Simulation summary

We ran PBEsol on r2SCAN+rVV10 geometries on Ruddlesden-Popper Sr4Ti3O10 with 4 Sr replaced by Ba per 2 formula units (lowest arrangement found, stress-free, space group Fmm2, the ideal Ruddlesden-Popper cell's axes a ≤ b) (remark: not checked against measurements) and found that its mean Born effective charge Z*aa of Sr is 2.36 e, its average Z*bb(Sr) is 2.36 e, its site-averaged BEC of Sr along c is 3.15 e, its mean Born effective charge Z*aa of Ba is 2.82 e, its average Z*bb(Ba) is 2.82 e and its site-averaged BEC of Ba along c is 2.39 e.
When vacancy-containing SrZrO3 perovskite (1 Sr-site and 1 O-site vacancy in 8 formula units) (most stable configuration found, stress-free, Pm symmetry, pseudocubic setting (a ≤ b ≤ c)) is calculated with PBEsol on r2SCAN+rVV10 geometries (remark: not checked against measurements), the mean Born effective charge Z*aa of Sr is 2.46 e, the average Z*bb(Sr) is 2.45 e, the site-averaged BEC of Sr along c is 2.47 e, the mean Born effective charge Z*aa of Zr is 5.85 e, the average Z*bb(Zr) is 5.97 e and the site-averaged BEC of Zr along c is 5.39 e.